With DFT (PBE), we obtain for a (110) film of AgCuAl2 (about 8 Å thick, with Pd for the outermost Ag) a work function of 4.24 eV.

Calculations on a (0 1 0)-oriented orthorhombic Nb3V2N5 surface (Amm2) (film 7.1 angstroms in thickness) with DFT (PBE) yield a work function of 3.93 eV.

With DFT (PBEsol), we obtain for a (11-20)-oriented slab of LuLa (roughly 11 angstroms thick) a work function of 2.92 eV.

With PBE+D3, we obtain for a (1 1 0)-oriented B1 ZnO surface (film 10.7 angstroms in thickness) a work function of 5.16 eV. When ZnO (P63mc) is measured, the work function is 4.6 eV (catalyst support, n-type).

With r2SCAN+rVV10, we obtain for the (010) surface of Ga5AsSb4 (Cm) (6.4 Å film) a work function of 4.80 eV.

With revPBE, we obtain for a (0 0 1)-oriented monoclinic KMnS2 surface (C2/c) (film 9.7 angstroms in thickness) a work function of 4.30 eV.

Calculations on a neutral Ga vacancy (VGa) (site 1 of 2) in a sheet of GeGa2Te4 (28-site supercell) with DFT (PBEsol) (remark: doubtful) yield a work function of 4.99 eV.

Calculations on a (11-20)-oriented rhombohedral KCrS2 surface (R-3m) (film 3.6 angstroms in thickness) with DFT-LDA yield a work function of 3.23 eV.

With r2SCAN meta-GGA, we obtain for a (11-20)-oriented trigonal PtSeTe surface (P3m1) (film 11.8 angstroms in thickness) a work function of 5.07 eV.

Calculations on a (1 1 0)-oriented cubic LiRuGa2 surface (Fm-3m) (film 10.7 angstroms in thickness) with DFT (PBE) yield a work function of 4.18 eV.

With DFT (PBE), we obtain for a (1 0 0)-oriented monoclinic CoCu surface (C2/m) (film 4.1 angstroms in thickness) a work function of 4.78 eV.

With r2SCAN+D4, we obtain for a (110) film of Na3Bi (about 13 Å thick, with Au for the outermost Na) a work function of 3.87 eV.

With WC, we obtain for the (100) surface of CeRh2P2 (P4/nmm) (6.2 Å film) a work function of 4.00 eV.

With DFT (PBEsol), we obtain for a (10-10)-oriented hexagonal TaNb2N3 surface (P-62m) (film 13.4 angstroms in thickness) a work function of 4.06 eV.

With DFT (PBEsol), we obtain for a (110) film of NiAl (about 14 Å thick, with Fe for the outermost Al) a work function of 4.78 eV.

With DFT-LDA, we obtain for a (11-20)-oriented trigonal NiTeSe surface (P3m1) (film 9.3 angstroms in thickness) a work function of 4.95 eV.